Calculated properties

Formula	Symmetry	System	Theory	Remark	Result	lab value
Ni3In	P63/mmc	As substituting for Ni, 1 in 18	HSE06	doubtful	net spin magnetization integrated over the cell 8.22 μB	-
Ag2ZnGeS4	Pmn21	(010) surface, 13.9 Å film	HSE06	-	mean NN distance 2.308 angstrom; slab thickness between the outermost nuclei 11.95 angstrom; shortest interatomic distance 2.221 angstrom	-
FrHPo	Amm2	(010) surface plane, 6.2 Å slab	HSE06	-	valence band maximum below the vacuum level 2.3 eV	-
Sn5Ge7	P3	-	SCAN	-	electronic density of states near the Fermi level (within about 0.4 eV) 0.102 states/eV per atom	-
GeS₂	I4̄2d	In_Ge, substitution level 1/16	B3PW91	doubtful	net spin magnetization integrated over the cell 1 μB	-
SrMg₂Zn₉	C2/m	-	r²SCAN	-	unit-cell edge length a 9.193 angstrom; unit-cell parameter b 5.307 angstrom; cell parameter along the c axis 8.919 angstrom	-
Sc₆MnAs₂	P6̄2m	(101̄0) surface plane, 12.5 Å slab	r²SCAN	-	work function 3.0 eV	-
V₂MnPd₈	C2/m	(001) surface plane, 11.7 Å slab	PBEsol	doubtful	surface energy per unit area 2.2 J m⁻²	-
Ni₃AgAl₄	P4/mmm	(110) surface plane, 6.1 Å slab	r²SCAN	-	surface energy per unit area 1.5 J m⁻²	-
Mo₃B₂	P4/mbm	Li_Mo (12-fold site), substitution level 1/18	PET-MAD-S 1.6 (machine-learned potential)	-	energy of substitution -0.1 eV	-
hexagonal PdTe	-	(101̄0) surface plane, 7.2 Å slab	PET-MAD-S 1.6 (machine-learned potential)	-	surface energy per unit area 0.4 J m⁻²	-
Ca2YZn3	-	(110) film, about 8 Å thick, with Mg for the outermost Ca	PBEsol	-	electronic density of states near the Fermi level (within about 0.2 eV) 0.653 states/eV per atom	-
CaAg₂Se₂	P3̄m1	-	r2SCAN+D4	-	hole conductivity effective mass (directional harmonic mean) 0.320 m_e	-
Ca₂MnBiO₆	C2/m	-	PBEsol	not the ground state; without LO-TO splitting	ω_max(Γ) 558 1/cm	-
Zr₂MoSi₆	C222	(001) surface plane, 20.0 Å slab	HISS+SOC	doubtful: it includes the strain energy of another functional's geometry	surface energy per unit area 1.9 J m⁻²	-
NbCo₄Ni	F4̄3m	-	HISS	-	electronic density of states near the Fermi level (within about 0.4 eV) 0.265 states/eV per atom; degree of spin polarisation around E_F 12.21 %; highest spin moment of any atom 1.915 μB	-
CaNi₄Sb₂	P4₂/mnm	(100) surface plane, 7.5 Å slab	PBEsol	-	electronic density of states near the Fermi level (within about 0.2 eV) 0.814 states/eV per atom	-
Mn₄Pt₂CuAg	C222	-	vdW-DF	not the ground state; doubtful: it includes the strain energy of another functional's geometry	formation energy per atom -0.1 eV/atom	-
Ti₂V₃Cu	R3̄m	-	HSE06	-	electronic density of states near the Fermi level (within about 0.4 eV) 0.811 states/eV per atom	-
8H-SiC	-	-	HSE06	-	computed maximum gap around the Fermi energy 2.683 eV; computed E_gap (HOMO-LUMO) 2.683 eV	band gap 2.86 eV (8H, indirect, exciton gap)
ZrTa2WC4	R3m	-	r²SCAN	-	unit-cell edge length a 3.175 angstrom; cell parameter along the c axis 31.09 angstrom; crystal density 12.57 g/cm3; mean NN distance 2.228 angstrom; shortest interatomic distance 2.189 angstrom	-
Ti₅Ru₆Al	Immm	(001) surface plane, 19.3 Å slab	PBEsol	-	work function 4.7 eV	-
ordered Al₀.₈Ga₀.₂P₀.₆As₀.₄	Cm	-	r²SCAN	-	formation energy per atom -0.7 eV/atom	-
ordered Sn₀.₂Ge₀.₈Se₀.₄Te₀.₆	R3m	(112̄0) surface plane, 8.3 Å slab	PBEsol	-	surface energy per unit area 0.3 J m⁻²	-